Simulation summary

The reaction O-HfI3* + H2O + H2O → O-HfI2(OH)* + HI + H2O (co-reactant's ligand exchange; following O-H* + HfI4 → O-HfI3* + HI; the grafted Hf is bonded to one O and one OH of the surface) on alpha-cristobalite SiO2 (101) surface, single silanol coverage 4.9 /nm² (A = 1.63 nm² per surface cell) was studied in r²SCAN+rVV10 (remark: the saddle covers only part of the step; the saddle may be that of another motion), where its R(H-O) in the transition-state geometry, new bond equals 1.28 Å, its R(H-I) in the transition-state geometry, new bond equals 2.33 Å, its R(Hf-O) in the transition-state geometry, new bond equals 2.08 Å, its R(O-H) in the transition-state geometry, shorter of the two bonds broken equals 1.01 Å, its transition-state interatomic distance of the O–H bond broken in the reaction, larger of two values equals 1.14 Å and its transition-state interatomic distance of the Hf–I bond broken in the reaction equals 4.29 Å.